DFT results

When the elementary step AlH2F* + * → AlHF* + H* on NiAl(100) with Al termination is calculated with optB88-vdW//rev-vdW-DF2 (remark: this method puts whole depositions too far uphill), the energy change of the surface reaction, each species adsorbed on its own is -0.14 eV.
When the ligand transfer F* + SiCl2(CH3)2 → Cl* + SiFCl(CH3)2, which hands Cl to a top Mg atom (originally bonded to 5 F) on MgF2(110) (1.58 nm² cell) is calculated with r2SCAN+rVV10 (remark: not checked against measurements; the ligand ends on another atom), the ΔE_r from the lowest-energy bound state found to the separated products is 1.40 eV.
When the reaction Al(acac)(CH3)* → Al(acac)* + CH3* on Al-terminated Ni2Al3(10-11) (acac: acetylacetonate) is calculated with optB88-vdW//rev-vdW-DF2 (remark: this method puts whole depositions too far uphill), the energy change of the surface reaction, each species adsorbed on its own is 0.37 eV.
We ran optB88-vdW//rev-vdW-DF2 on H abstraction from HCOOH* forming HCOO* and H* on Rh(111) functionalized with 1.9 acac per nm² (1.57 nm² cell, acac: acetylacetonate) (remark: not checked against measurements) and found that its energy change of the surface reaction, each species adsorbed on its own is -0.52 eV.
When the reaction Ru(C6H6)(chd)* + O* → Ru(cyclo[CCHCHCHCHCH])(chd)* + OH* on Ru(10-11) (chd: 1,3-cyclohexadiene) is calculated with r2SCAN+rVV10//rev-vdW-DF2 (remark: this method puts whole depositions too far uphill; an adsorbate's ring lies on the surface, and has nearly left its metal), the energy change of the surface reaction, each species adsorbed on its own is -2.83 eV.
When the reaction MoCp2* → Mo(cyclo[CCHCHCHCH])(Cp)* + H* on Mo(111) is calculated with rev-vdW-DF2 (remark: this method puts whole depositions too far uphill; an adsorbate's ring lies on the surface, and has nearly left its metal), the energy change of the surface reaction, each species adsorbed on its own is -0.33 eV.
We ran r2SCAN+rVV10//rev-vdW-DF2 on the reaction CHCN* → CH* + CN* on Al/Cu-terminated η2-CuAl(001) (axes b < c < a) (remark: not checked against measurements) and found that its energy change of the surface reaction, each species adsorbed on its own is 0.56 eV.
We ran PBE0-D3(BJ) on r2SCAN+rVV10 geometries on the reaction Sn-O + HCl → Sn-Cl + H-O of one molecule with one Sn-O bond in glassy SnO2 (lowest found in a search over such bonds) (remark: the same calculation in r2SCAN+rVV10 missed its lab check on reaction energies; a learned potential made the glass; the search is unsure in glasses with a metal; the attacked bond doesn't fully break) and found that its ΔE_rxn (vs. free molecule + empty glass, negative = favourable) is -0.72 eV.
When the reaction Si2H6* → 2 SiH3* on Si-terminated PtSi(011) (axes b < a < c) precovered with 15.8 Si per nm² (1.58 nm² cell) is calculated with RPBE//rev-vdW-DF2 (remark: not checked against measurements; the surface itself rearranges; the layer rearranges into a lower form than its reference; the search may have missed a lower arrangement of the layer), the energy change of the surface reaction, each species adsorbed on its own is -1.31 eV.
We ran RPBE//rev-vdW-DF2 on CH3OH* → CH3* + OH* on HfSi(210) (Si-term., b < c < a) (remark: not checked against measurements) and found that its energy change of the surface reaction, each species adsorbed on its own is -0.60 eV.
When the reaction Al(CH3)2Cl2* → Al(CH3)2Cl* + Cl* on Al-terminated D023-ZrAl3(110) is calculated with RPBE//rev-vdW-DF2 (remark: this method puts whole depositions too far uphill), the energy change of the surface reaction, each species adsorbed on its own is -0.15 eV.
We ran r2SCAN+rVV10//rev-vdW-DF2 on CH3OH* → CH3O* + H* on Ir(111) precovered with 1.9 hfac nm⁻² (1.61 nm² cell, hfac: hexafluoroacetylacetonate) (remark: not checked against measurements) and found that its energy change of the surface reaction, each species adsorbed on its own is 0.41 eV.
When the reaction O-H* + O-InEt2* → (O)2InEt* + C2H6 (later ligand exchange; following O-H* + InEt3 → O-InEt2* + C2H6; the grafted In is bonded to one O and one OH of the surface) on amorphous SiO2 with 4.1 OH per nm² (1.45 nm² cell) is calculated with RPBE//r2SCAN+rVV10 (remark: not checked against measurements; one patch of a glass that a learned potential made), the reaction energy to the separated products is -0.38 eV, the reaction energy at the most stable site found, to the separated products is -0.50 eV, the E_adsorbed products − E_reactants, before desorption is -0.28 eV and the gaseous product desorption energy is -0.10 eV.
When *H2O → *OH + *H on the Hf/N-terminated HfN(100) facet is calculated with optB88-vdW//rev-vdW-DF2 (remark: not checked against measurements), the energy change of the surface reaction, each species adsorbed on its own is -1.51 eV.
When the reaction SiFN(CH3)2* → SiN(CH3)2* + F* on Mo/Si-terminated tetragonal MoSi2(110) is calculated with r2SCAN+rVV10//rev-vdW-DF2 (remark: not checked against measurements), the energy change of the surface reaction, each species adsorbed on its own is 0.68 eV.
When the reaction NiCp2* + O* → Ni(Cp)* + cyclo[CH(O)CHCHCHCH]* on Ni(111) is calculated with optB88-vdW//rev-vdW-DF2 (remark: this method puts whole depositions too far uphill), the energy change of the surface reaction, each species adsorbed on its own is -0.79 eV.